DFT results

crystal & symmetry & case & theory & remark & surface formation energy [J/m^2] \\
\hline
U-Fe-Sn compound U$_{2}$Fe$_{2}$Sn & P4/mbm & (100) slab, film 7.2 angstroms in thickness & DFT (LDA) & doubtful: it includes the strain energy of another functional's geometry & 1.9 \\